Calculations on HgCr2S4 (space group Fd-3m) with PBE (remark: doubtful) yield a DOS within ~0.4 eV of E_F of 0.055 states/eV per atom and a spin polarization ratio near the Fermi energy of 48.00 %.
Calculations on IrMoO4 (space group Cmmm, orthorhombic) (at 15 GPa) with PBE (remark: not the ground state) yield a largest O–ligand distance in the first coordination shell of 1.998 Å and a relative change in volume ΔV/V_0 of -5.191 %.
Calculations on PbSc2SnO6 (space group P4/mmm) with PBEsol yield a theoretical density of 6.517 g cm⁻³, an average nearest-neighbour interatomic distance of 2.160 Å, a unit-cell edge length a of 4.014 Å, a unit-cell edge length c of 8.093 Å and an average Sc-site bond length (6 nearest neighbors) of 2.026 Å.
With EAM (force field), we obtain for hcp cobalt (space group P63/mmc, hexagonal) a second-order elastic constant C44 of 92.73 GPa. As measured, it has a C44 of 75.5 GPa (hexagonal, single crystal, adiabatic).